Calculated properties

Sc4CS (space group C2/m)
functional: DFT (r2SCAN)
resistivity–mean free path product along the worst axis: 28.3 ×10⁻¹⁶ Ω m²

Sr3Ir2Ge2 (space group Pbcm)
functional: DFT (r2SCAN)
resistivity–mean free path product along the worst axis: 71.2 ×10⁻¹⁶ Ω m²

Pt₂IrTe₆ (space group P3̄1m)
functional: r2SCAN+rVV10
resistivity–mean free path product along the worst axis: 46.4 ×10⁻¹⁶ Ω m²

Mg3Ag2Zn9 (space group Immm)
functional: DFT (r2SCAN)
resistivity–mean free path product along the worst axis: 14.4 ×10⁻¹⁶ Ω m²

Ti₃NTe (space group Cmcm)
functional: DFT (r2SCAN)
resistivity–mean free path product along the worst axis: 34.8 ×10⁻¹⁶ Ω m²
charge-current spin polarization Pj: 3 %

PtInTe (space group Pca2₁)
functional: DFT (r2SCAN)
resistivity–mean free path product along the worst axis: 30.5 ×10⁻¹⁶ Ω m²

La4AgCu6S10 (space group P-1)
functional: DFT (r2SCAN)
resistivity–mean free path product along the worst axis: 89.1 ×10⁻¹⁶ Ω m²

TaAl2 (space group Cmcm)
functional: DFT (r2SCAN)
resistivity–mean free path product along the worst axis: 25.4 ×10⁻¹⁶ Ω m²